Computed values

| Crystal | Space group | Method | Remark | ΔE_f [eV per atom] |
|---|---|---|---|---|
| In2AlGaO6 | Cm | LDA | doubtful: it includes the strain energy of another functional's geometry | -2.3 |